DFT results

- Zr$_{2}$IrRu$_{3}$ (space group #166), -0.75% equibiaxial strain in (0001): SCAN (remark: doubtful: the average over energy may be far from the value at the Fermi level itself, and can even change the other way) electronic density of states near the Fermi level (within about 0.2 eV) 1.029 states/eV per atom
- NaAlSe$_{2}$ (space group #122), [110] axis strained by +1.6%, remaining dimensions unchanged: SCAN+rVV10 effective mass of electrons 0.24 m₀